Calculated properties

Task: estimate the rev-vdW-DF2 result for the reaction RuO(EtCp)* → Ru(EtCp)* + O* on Ru(10-15) (remark: this method missed its lab check).
Answer: forward activation barrier from the adsorbed reactant 0.49 eV

Q: What does r2SCAN+rVV10//rev-vdW-DF2 give for the loss of one F atom from adsorbed BF2 to the Mo(321) surface, leaving BF* and F* (remark: the same calculation in rev-vdW-DF2 missed its lab check)?
A: The forward activation barrier from the adsorbed reactant is 0.04 eV.

Q: What does rev-vdW-DF2 give for the reaction Rh(acac)(cod)* → Rh(cyclo[CH2CH2CHCHCH2CHCHCH])(acac)* + H* on Rh(211) (acac: acetylacetonate, cod: 1,5-cyclooctadiene) (remark: this method missed its lab check)?
A: The forward activation barrier from the adsorbed reactant is 0.57 eV and the transition-state energy relative to the gas-phase reactant is -2.37 eV.